DFT results

| Formula | Method | Result |
|---|---|---|
| CH₃CCCCH₃ adsorbate on the Co/Si-terminated CoSi₂(110) facet | rev-vdW-DF2 | d_min(C–Si), adsorbate C to surface Si 1.92 Å; d_min(C–Co), adsorbate C to surface Co 1.93 Å; longest intra-adsorbate C-C bond length 1.52 Å |
| CH₂C(N)NH adsorbate on the Ni/Si-terminated NiSi(111) facet | rev-vdW-DF2 | d_min(C–Si), adsorbate C to surface Si 2.00 Å; d_min(N–Si), adsorbate N to surface Si 1.74 Å; d_min(N–Ni), adsorbate N to surface Ni 1.95 Å; C-H bond length of the adsorbed species 1.10 Å; internal C-C bond length of the adsorbate 1.48 Å; longest carbon-nitrogen bond length in the adsorbate 1.35 Å |